Formula & Space group & System & Theory & Remark & Result \\
\hline
VIr2Pt6 & P-31m & (2-1-11) surface & DFT-r2SCAN & - & vacuum work function 5.46 eV \\
CaZnHf2O6 & R-3 & (0001) surface & DFT-r2SCAN & - & γ_surf 0.48 J m⁻² \\
La2 O9 Si1 Ti2 & C2/m, monoclinic & - & a search for surface states (r2SCAN) & may differ on a face or cut of like energy & surface band gap (semilocal DFT) 2.74 eV \\
LiNb8O16 & P-1 & - & r2SCANh & - & calculated bandgap energy 0.19 eV \\
Ag1 Ba1 Li1 S4 Si1 & I-4, tetragonal & - & DFT-r2SCAN & - & total magnetic moment per atom 0.00 μB per atom \\
Cl1 O4 Sr2 Ta1 & Pbcm, orthorhombic & - & DFT-r2SCAN & - & modulus of elasticity in shear 27 GPa; elastic modulus (E) 69 GPa \\
Sr2ZnSi & P21/m & - & DFT-r2SCAN & - & modulus of elasticity in shear 25 GPa; elastic modulus (E) 60 GPa \\
Al3 N5 Sn1 Zn1 & I-4, tetragonal & - & DFT-r2SCAN & - & modulus of elasticity in shear 101 GPa; elastic modulus (E) 255 GPa \\
B16 Bi8 Fe7 O48 Pr1 & P1, triclinic & - & r2SCAN+U & - & E_form -2.19 eV per atom \\
O49 Ta2 Ti22 & Pmm2, orthorhombic & neutral missing O atom, O-rich & r2SCAN+U & - & defect formation energy 1.05 eV \\
Bi4 O7 & P-1, triclinic & - & DFT-r2SCAN & - & modulus of elasticity in shear 41 GPa; elastic modulus (E) 105 GPa \\
B12 Mg2 V5 & R-3m, rhombohedral & - & DFT-r2SCAN & - & E_form -0.62 eV per atom \\
Ba4 Cu5 Nd2 O14 Ta1 & P4/mbm, tetragonal & - & r2SCAN, at 300 K with vibrations & - & vibrationally corrected r²SCAN volume at room temperature 14.38 Å³ per atom \\
AgBiS2 & P4/mmm & (103) surface & r2SCAN+rVV10 & - & valence band maximum below the vacuum level 4.74 eV \\
Bi1 Gd1 O18 P1 V5 & P1, triclinic & - & DFT-r2SCAN & - & atomic volume 14.3 Å³ per atom \\
Ag1 Ga1 O5 Sc1 Y1 & P31m, trigonal & - & an optimally tuned hybrid (PBE-based) & - & short-range HFX fraction αSR (tuned) 25.1 %; spread of the Wannier function used for tuning 1.13 Å² \\
Ga1 Ni3 Zr2 & P6_3/mmc, hexagonal & - & DFT-PBEsol & - & modulus of elasticity in shear 79 GPa; elastic modulus (E) 204 GPa \\
As1 Hf4 N4 Te1 & P6_3/mmc, hexagonal & - & DFT-r2SCAN & - & E_form -1.60 eV per atom \\
(116) B6 Mn7 Si2 surface & I-4m2, tetragonal & - & DFT-r2SCAN & - & vacuum work function 4.76 eV \\
Bi1 I1 O12 Zn6 & R-3, rhombohedral & - & DFT-HSE06 & - & calculated smallest direct gap 2.69 eV; calculated band gap with SOC 2.39 eV \\
Cu12Zn6SnSi5Te12S12 & C2 & - & r2SCANh & - & E_form -0.46 eV per atom \\
B3 Mo2 W1 & Cmcm, orthorhombic & - & DFT-r2SCAN & - & density ρ 10.95 g/cm^3; decomposition energy (negative if stable) 12 meV per atom; cohesion energy 6.77 eV per atom; density of states at the Fermi energy 0.41 per eV per atom \\
Fr1 Sm63 & Fm-3m, cubic & - & DFT-PBEsol & 4f levels left out & calculated bandgap energy 0.00 eV \\
TlInTeO6 & Cmmm & (110) surface & r2SCAN+rVV10 & - & γ_surf 1.27 J m⁻² \\
orthorhombic GeSe & - & - & the study of doping limits (r2SCAN+rVV10, against HSE06's band edges) & - & n-type dopability limit below the conduction-band minimum (CBM) 0.46 eV \\
O5 Sr3 Zr1 & P4/mbm, tetragonal & - & r2SCAN+rVV10 & - & E_form -3.33 eV per atom \\
Si5 Sr7 Zn5 & P-6m2, hexagonal & - & r2SCAN+rVV10 & - & E_form -0.46 eV per atom \\
Li4 Mg1 N3 Y1 & C222, orthorhombic & - & DFT-r2SCAN & - & density ρ 2.95 g/cm^3; decomposition energy (negative if stable) 107 meV per atom; cohesion energy 3.73 eV per atom \\
(100) Nb1 Pt1 surface & Pmma, orthorhombic & - & DFT-r2SCAN & - & vacuum work function 4.68 eV \\
Ca1 F6 Si1 & P6_3/m, hexagonal & - & DFT-HSE06 & - & calculated bandgap energy 9.88 eV \\
K2Na4Ca18O21 & P-3m1 & - & r2SCAN+rVV10 & - & total magnetic moment per atom 0.00 μB per atom \\
Na1 Nb4 Se1 Ta12 Te1 W5 & P4/nmm, tetragonal & - & DFT-r2SCAN & - & density ρ 14.05 g/cm^3; decomposition energy (negative if stable) 48 meV per atom; cohesion energy 7.13 eV per atom; density of states at the Fermi energy 0.79 per eV per atom \\